TiW2HfSi4 [Pmm2], +2.4% biaxial strain in the (001) plane, other dimensions held by LDA → density of electronic states g(E) within roughly 0.2 eV on either side of the Fermi level 0.413 states/eV per atom, average of the two in-plane principal stresses (tension taken as positive) 10.10 GPa
trigonal GeTiCSn [P3m1], in the GeSiCSn lattice by LDA → density of electronic states g(E) within roughly 0.2 eV on either side of the Fermi level 0.246 states/eV per atom, average Fermi velocity 1.821 10⁵ m/s
orthorhombic ordered BaSi1.5Ge0.5 [Imm2], uniaxial strain ε = +1.5% along [010] by PBEsol → density of electronic states g(E) within roughly 0.2 eV on either side of the Fermi level 0.317 states/eV per atom, elastic strain energy 0.939 meV/atom, uniaxial stress (+ tensile, − compressive) 0.844 GPa
hexagonal InBC [P-6m2] by PBE → density of electronic states g(E) within roughly 0.2 eV on either side of the Fermi level 0.255 states/eV per atom, average Fermi velocity 7.161 10⁵ m/s